Simulation summary

Compound	Space group	System	Theory	Remark	Result
Hf2PdNi3Al2	P3m1	(11-20) surface, film 4.1 angstroms in thickness	r2SCAN	-	work function 4.4 eV
wurtzite-stannite Cu2HgGeS4	Pmn2_1	tellurium-for-sulfur substitution (site 2 of 3), 1-in-16 replacement	LDA	-	calculated gap between filled and empty levels 0.042 eV
SrMoNiP2	I-4m2	neutral antisite molybdenum on the nickel sublattice, relative to the pure elements, supercell of 25 atoms	PBEsol	-	formation energy 1.1 eV
Mg2Pd2In3	C2/m	(100) surface, film 13.7 angstroms in thickness	HSE06	-	work function 4.0 eV
LaTi2Ga4	I4/mmm	(101) surface, film 12.7 angstroms in thickness	r²SCAN+SOC	doubtful: it includes the strain energy of another functional's geometry	surface energy 1.3 J/m²
Hg3S2Se	P3m1	(11-20) surface, film 8.4 angstroms in thickness	r²SCAN+D4	doubtful: the cells may differ in a second way, such as a distortion that only some of them made, so their differences needn't come from the stated change	surface energy 0.3 J/m²
Na2LiCoH6	-	thin (110)-oriented layer, ~7 Å thick	HSE06	-	calculated band gap 3.9 eV
Pt2Cu	P6_3/mmc	-	r²SCAN+D3(BJ)-ATM	-	volume 14 Å³ per atom
V10Mo	C2/m	(100) surface, film 15.9 angstroms in thickness	PBEsol	-	density of states within about 0.2 eV of the Fermi level 1.382 states/eV per atom
Cu4Mg2TiSnS2Te6	Cm	-	PET-OMat-S (machine-learned potential)	-	bulk modulus 49 GPa
ZrSnPtS6	Cm	-	r²SCAN+rVV10	-	lattice constant a 18.28 Å; lattice constant b 3.627 Å; lattice constant c 5.832 Å; density 5.130 g/cm³; mean distance to the nearest neighbour 2.461 Å; β of the conventional cell 90.72 °
TiPdNi4	F-43m	neutral C interstitial, 24-atom cell	HSE12	-	density of states within about 0.4 eV of the Fermi level 0.444 states/eV per atom